DFT results

[r2SCAN+rVV10] amorphous SiO2 with 4.1×10¹⁴ OH/cm², full inhibitor layer of methoxytrimethylsilane (bound by SiMe3(OMe) + H* → SiC3H9* + CH4O), 1.45 nm² cell, 2.8 molecules per nm² (remark: this method missed its lab check on layers' densities and losses; one patch of a glass that a learned potential made; the slab has a lower form; this layer may not form): mean reaction energy per molecule = -0.32 eV, reaction energy of putting back the most weakly held molecule = -0.10 eV
[r2SCAN+rVV10] Mo(110) + (2×1)-O(3-fold hollow) at θ = 1/2, full inhibitor layer of butanethiol (bound by BuSH → C4H9S* + ½ H2), 1.82 nm² cell, 5.0 molecules per nm² (remark: this method missed its lab check on layers' densities and losses): mean reaction energy per molecule = -1.79 eV, reaction energy of putting back the most weakly held molecule = -1.50 eV